DFT results

1. OH/H-terminated Si(100)-(2×1), one OH and one H per dimer, with the OH groups all on one side of the row, etch step (*Si)2(*SiH)Si(OH) + HCl(g) → (*Si)2(*SiH)SiCl + H2O(g) (HCl replacing OH), 1.18 nm² cell: RPBE//r2SCAN+rVV10 (remark: not checked against measurements) adsorption energy E_ads prior to reaction, with negative values for exothermic adsorption -0.15 eV, reaction energy from the separated reactants to the separated products -0.20 eV, reaction energy from the separated reactants to the adsorbed products, before desorption -0.17 eV, desorption energy of the gaseous reaction product -0.02 eV
2. amorphous SiO2 with 4.1 OH per nm², reaction O-H* + SiMe3(NMe2) → O-SiMe3* + HNMe2 (first ligand exchange), 1.45 nm² cell: HSE06-D3(BJ)//r2SCAN+rVV10 (remark: not checked against measurements; one patch of a glass that a learned potential made) E_ads of the unreacted molecule (negative = bound) -1.05 eV, reaction energy from separated reactants to separated products -1.01 eV, E(separated products, best site found) − E(separated reactants) -1.11 eV, reaction energy from separated reactants to adsorbed products, before desorption -1.56 eV, energy cost of desorbing the gaseous product from the surface 0.54 eV